Task: estimate the DFT (r2SCAN) result for TiCoIrPt (No. 47).
Answer: density of states at the Fermi level with spin-orbit coupling 0.41 per eV per atom and E_coh (SOC) 5.90 eV atom⁻¹

Q: What does DFT (r2SCAN) give for NbAu₈ (No. 139)?
A: The density of states at the Fermi level with spin-orbit coupling is 0.55 per eV per atom.

Task: estimate the DFT (r2SCAN) result for Ca2ScIrO6 (C2/m).
Answer: density of states at the Fermi level with spin-orbit coupling 0.24 per eV per atom and E_coh (SOC) 5.79 eV atom⁻¹

Task: estimate the DFT (r2SCAN) result for LaRu₂SbN (No. 63).
Answer: density of states at the Fermi level with spin-orbit coupling 0.34 per eV per atom

Q: What does DFT (r2SCAN) give for Sc₅HfZr₂ (No. 55)?
A: The density of states at the Fermi level with spin-orbit coupling is 1.33 per eV per atom and the E_coh (SOC) is 4.58 eV atom⁻¹.

Q: What does DFT (r2SCAN) give for ScPdPt (Cmcm)?
A: The density of states at the Fermi level with spin-orbit coupling is 0.39 per eV per atom.

Q: What does DFT (r2SCAN) give for Tl₈Pb (No. 139)?
A: The density of states at the Fermi level with spin-orbit coupling is 0.40 per eV per atom.

Q: What does DFT (r2SCAN) give for Mn3Pt12Zn (P4/mmm)?
A: The density of states at the Fermi level with spin-orbit coupling is 0.78 per eV per atom and the E_coh (SOC) is 5.01 eV atom⁻¹.

Task: estimate the DFT (r2SCAN) result for Hf₂Ni₃P₃ (No. 62).
Answer: density of states at the Fermi level with spin-orbit coupling 0.43 per eV per atom and E_coh (SOC) 5.55 eV atom⁻¹

Q: What does DFT (r2SCAN) give for Ga₆Sn (No. 125)?
A: The density of states at the Fermi level with spin-orbit coupling is 0.34 per eV per atom.

Task: estimate the DFT (r2SCAN) result for YMg₁₄Hf (No. 38).
Answer: density of states at the Fermi level with spin-orbit coupling 0.53 per eV per atom and E_coh (SOC) 2.08 eV atom⁻¹

Task: estimate the DFT (r2SCAN) result for La₂MgIr₃Ge₄ (No. 115).
Answer: density of states at the Fermi level with spin-orbit coupling 0.55 per eV per atom

Task: estimate the DFT (r2SCAN) result for YIrSi (P4/nmm).
Answer: density of states at the Fermi level with spin-orbit coupling 0.39 per eV per atom and E_coh (SOC) 6.10 eV atom⁻¹

Q: What does DFT (r2SCAN) give for Y₂CuAuSn₂ (No. 6)?
A: The density of states at the Fermi level with spin-orbit coupling is 0.10 per eV per atom.

Q: What does DFT (r2SCAN) give for Ca₂IrZn₂ (No. 12)?
A: The density of states at the Fermi level with spin-orbit coupling is 0.44 per eV per atom and the E_coh (SOC) is 3.09 eV atom⁻¹.

Q: What does DFT (r2SCAN) give for Mg₂Pd₄Pt₂P (No. 139)?
A: The density of states at the Fermi level with spin-orbit coupling is 0.40 per eV per atom.

Q: What does DFT (r2SCAN) give for Rh5SnAs (P4/mmm)?
A: The density of states at the Fermi level with spin-orbit coupling is 0.86 per eV per atom.

Q: What does DFT (r2SCAN) give for Sc₄IrBi (No. 11)?
A: The density of states at the Fermi level with spin-orbit coupling is 0.77 per eV per atom.

Task: estimate the DFT (r2SCAN) result for TaCoRuAl (No. 216).
Answer: density of states at the Fermi level with spin-orbit coupling 0.30 per eV per atom and E_coh (SOC) 6.05 eV atom⁻¹

Task: estimate the DFT (r2SCAN) result for Pd₈AuZn₂ (No. 12).
Answer: density of states at the Fermi level with spin-orbit coupling 0.68 per eV per atom

Task: estimate the DFT (r2SCAN) result for HfVRh₆ (No. 123).
Answer: density of states at the Fermi level with spin-orbit coupling 0.60 per eV per atom and E_coh (SOC) 5.86 eV atom⁻¹

Q: What does r2SCAN+rVV10 give for K₂AgU₃Se₈ (No. 8)?
A: The density of states at the Fermi level with spin-orbit coupling is 0.05 per eV per atom.

Q: What does DFT (r2SCAN) give for CaRh₅Sb₂ (No. 71)?
A: The density of states at the Fermi level with spin-orbit coupling is 0.78 per eV per atom.

Task: estimate the DFT (r2SCAN) result for Ti₄ZnSnN₂ (No. 187).
Answer: density of states at the Fermi level with spin-orbit coupling 0.54 per eV per atom